Compound  Space group  Case  Theory  Volume [Å³/atom]
Ti4CoAlN2  P-6m2  at 3 GPa  DFT-PBEsol  12
CuO2Sn  P4mm, No. 99  -  PBE+D3(BJ)  15
ScTaV2Re2  Imm2  at 12 GPa  CHGNet 0.3.0 (machine-learned potential)  15
Cu3BrI2  Cm  Imm2 order  PET-MAD-S 1.6 (machine-learned potential)  26